With r2SCAN, we obtain for Cs2Rb2Li2BiSb in Pm (remark: doubtful) a mean electronic dielectric constant ε_∞ of 5.868 and a long-wavelength index of refraction (isotropic average) of 2.422.
With HSE06, we obtain for Au1 Pt2 in C2/m, monoclinic a mean atomic volume of 16.0 Å3/atom.
Calculations on ordered Sn0.5Ge2.5N4 in F-43m, cubic (+0.8% biaxial strain in the (001) plane) with HSE06 yield a computed energy gap of 2.93 eV.
Calculations on Li2PbGeCl6 in R3 with G0W0+BSE yield a binding energy E_bind of the lowest momentum-direct exciton of 1.031 eV, an E_opt (first bright exciton) of 5.012 eV and a real part of the complex refractive index at 589 nm with excitonic effects of 1.938.
Calculations on La3 Se6 Y1 in P3m1, trigonal with DD-PBE0 yield a computed minimum direct band gap of 2.611 eV.
Calculations on Li1 Pd1 Sn1 Y1 in F-43m, cubic with HSE06 yield a computed minimum direct band gap of 1.066 eV.
With AM05, we obtain for Br2 I4 In1 Na2 Sc1 in P-1, triclinic a computed minimum direct band gap of 1.882 eV.
With PBEsol, we obtain for CSi3 in P-6m2 a bulk modulus K of 105 GPa.
With PBEsol, we obtain for ordered Ga0.25Al0.75N in Pm, monoclinic a transverse elastic wave velocity in the polycrystal of 5.382 km s⁻¹ and a Debye temperature from elastic wave velocities of 808.1 K.
With PET-OMat-S (machine-learned potential), we obtain for ordered Ca2AsCl0.5I0.5 in R-3m, rhombohedral (remark: without LO-TO splitting) a highest phonon wavenumber at q = 0 (without LO–TO splitting) of 231 cm⁻¹.
Calculations on AgHfZn4 in P6/mmm with HSE06 yield an electronic density of states near the Fermi level (within about 0.2 eV) of 0.333 states/eV per atom.
Calculations on Ca1 Ni1 Si1 in P4/nmm, tetragonal with PBEsol yield a bulk modulus K of 68 GPa.
With r2SCAN, we obtain for Cs2 O3 Sn2 in R-3m, rhombohedral (remark: doubtful) a static relative permittivity of 9.4.
Calculations on ThCr2Si2-type SrRh2As2 (+3.6% uniaxial strain along [001]) with PBEsol yield a mean atomic volume of 19.6 Å3/atom.
With r2SCAN, we obtain for Ca1 Cl1 O2 Sb1 in P21/m, monoclinic (-1% biaxial strain in the (001) plane) a mean atomic volume of 18.9 Å3/atom.
With PBEsol, we obtain for Ca2CuZn3 in R-3m a mean atomic volume of 18.4 Å3/atom.